formula  symmetry  system  method  remark  defect formation enthalpy ΔH$_{f}$ [eV]
rhombohedral KNbO$_{3}$  -  neutral O self-interstitial (O$_{\mathrm{i}}$), 35-atom supercell, elemental reference states  revTPSS  doubtful: it includes the strain energy of another functional's geometry  1.58
Ba$_{3}$Au$_{4}$Al$_{4}$  I$\bar{4}$2m  neutral missing Al atom (VAl), 33-atom supercell, elemental reference states  HSE06  doubtful: it includes the strain energy of another functional's geometry  0.58
La$_{2}$AuGa$_{7}$  P$\bar{4}$m2  neutral Ga on the La site (GaLa), 30-atom supercell, elemental reference states  r2SCAN  -  3.83
MgZn$_{6}$O$_{7}$  R3m  neutral Mg on the Zn site (MgZn) (site 5 of 6), 42-atom supercell, elemental reference states  PBEsol  -  -2.39
Mg4Au2In  R-3m  neutral Mg interstitial, 28-atom cell, from the pure elements  PET-MAD-S 1.6 (machine-learned potential)  -  0.29
Mg2ScZn9  C2/m  neutral Sc-on-Mg antisite, 36-atom cell, from the pure elements  HSE06  doubtful: it includes the strain energy of another functional's geometry  -1.09
Ba$_{3}$SrTa$_{2}$O$_{9}$  P6$_{3}$/m  neutral Sr on the Ta site (SrTa), 30-atom supercell, elemental reference states  SevenNet-0 (machine-learned potential)  doubtful: the cell, or its vacuum, may be too small for this result  8.91
PtNiCu$_{2}$Al$_{6}$  P3m1  neutral missing Al atom (VAl) (site 3 of 6), 30-atom supercell, elemental reference states  vdW-DF2  doubtful: it includes the strain energy of another functional's geometry  0.78
Pb$_{8}$Sn$_{2}$S$_{5}$Se$_{5}$  P$\bar{1}$  neutral S on the Se site (SSe) (site 1 of 3), 40-atom supercell, elemental reference states  optB88-vdW  doubtful: it includes the strain energy of another functional's geometry  -0.32
Li2BaMnV2O8  P-3  neutral Li vacancy, 42-atom cell, from the pure elements  r2SCAN+rVV10  doubtful: it includes the strain energy of another functional's geometry  3.42
Cd$_{5}$ZnS$_{3}$Te$_{3}$  Cm  neutral S on the Te site (STe) (site 3 of 3), 36-atom supercell, elemental reference states  SCAN+rVV10  doubtful: it includes the strain energy of another functional's geometry  -0.51
W$_{2}$Mo$_{2}$S$_{5}$Te$_{3}$  P3m1  neutral missing W atom (VW) (next to 3 S and 3 Te), 48-atom supercell, elemental reference states  MS1  doubtful: it includes the strain energy of another functional's geometry  3.29
InGa$_{3}$Al$_{2}$N$_{6}$  C222  neutral In on the Ga site (InGa) (site 2 of 2), 24-atom supercell, elemental reference states  LDA  doubtful: it includes the strain energy of another functional's geometry  1.43
Nb2CN  P-6m2  neutral N vacancy (site 1 of 2), 48-atom cell, from the pure elements  r2SCAN+SOC  doubtful: it includes the strain energy of another functional's geometry  3.93
CaPt$_{4}$Si$_{2}$  P4$_{2}$/mnm  neutral Si self-interstitial (Si$_{\mathrm{i}}$), 28-atom supercell, elemental reference states  SevenNet-l3i5 (machine-learned potential)  -  1.43
In$_{5}$AlAs$_{6}$  Pm  neutral Al on the In site (AlIn) (site 4 of 5), 24-atom supercell, elemental reference states  r2SCAN+D3(BJ)-ATM  doubtful: it includes the strain energy of another functional's geometry  -0.34
Ru$_{7}$CoAl$_{8}$  Cmmm  neutral Co on the Al site (CoAl) (next to 8 Ru), 32-atom supercell, elemental reference states  SevenNet-0 (machine-learned potential)  -  2.24
Hf5IrNi2  Fmmm  neutral Ir vacancy, 32-atom cell, from the pure elements  LDA  doubtful: it includes the strain energy of another functional's geometry  4.72
VFe$_{14}$Ir  Cmmm  neutral missing Fe atom (Va$_{\mathrm{Fe}}$) (site 3 of 6), 32-atom supercell, elemental reference states  vdW-DF2  doubtful: it includes the strain energy of another functional's geometry  1.08
MnNiSTe  R3m  neutral Mn-on-Te antisite, 28-atom cell, from the pure elements  rVV10  -  1.72
Ba$_{2}$ScPd$_{4}$Sb$_{3}$  P$\bar{4}$m2  neutral missing Sb atom (VSb) (4-fold site), 30-atom supercell, elemental reference states  HSE06  doubtful: it includes the strain energy of another functional's geometry  4.00
Mg2SnZnO4  Pm  neutral Zn-on-Mg antisite (site 1 of 2), 32-atom cell, from the pure elements  r2SCAN  -  2.47
FeCo2PtNi4  Pmmm  neutral Ni-on-Co antisite, 32-atom cell, from the pure elements  SevenNet-0 (machine-learned potential)  -  0.01
CaMgCu2P2  P-3m1  neutral Ca interstitial, 24-atom cell, from the pure elements  BEEF-vdW  -  2.08
BaCo$_{2}$Ga$_{3}$  Cmcm  neutral Ga on the Co site (GaCo), 24-atom supercell, elemental reference states  r2SCAN  -  -0.12
Na2LaBiTe4  P2/m  neutral La-on-Na antisite (site 2 of 2), 32-atom cell, from the pure elements  r2SCAN  doubtful  -0.38
Ti$_{3}$Ru$_{8}$Al$_{5}$  I4mm  neutral missing Ru atom (VRu) (site 1 of 4), 32-atom supercell, elemental reference states  HSE06  doubtful: it includes the strain energy of another functional's geometry  2.23
SrAu10Zn2  P-1  neutral Zn-on-Au antisite (14-fold site), 26-atom cell, from the pure elements  PET-OMAD-S (machine-learned potential)  -  -0.20
Ti$_{2}$MnTe$_{6}$  P$\bar{3}$m1  neutral Ti on the Mn site (TiMn), 36-atom supercell, elemental reference states  LDA  doubtful: it includes the strain energy of another functional's geometry  -1.61
HfZrCr$_{4}$  F$\bar{4}$3m  neutral Zr on the Hf site (ZrHf), 24-atom supercell, elemental reference states  PBEsol  -  0.19
HfZr$_{12}$Zn$_{3}$  P4/mmm  neutral missing Zr atom (VZr) (site 2 of 5), 32-atom supercell, elemental reference states  r2SCAN  -  1.61
NaLiBa2H6  P4/mmm  neutral Na vacancy, 40-atom cell, from the pure elements  LDA  doubtful: it includes the strain energy of another functional's geometry  2.92